First-principles data

(111)-oriented bixbyite Y2O3 with a bare surface, Cl atom (bonded to 3 Y of the surface) of reacted HfCl4 (split into Cl3Hf (on O and Y) and Cl (on Y)), adsorbed at a surface density of 0.52 × 10¹⁴ per cm² / r²SCAN+rVV10 (remark: other products may be lower) / shortest bond length Cl-Y (to the surface) 2.89 Å / longest bond length Cl-Y (to the surface) 2.91 Å / height above the adsorbate-free surface's top heavy atom 0.9 Å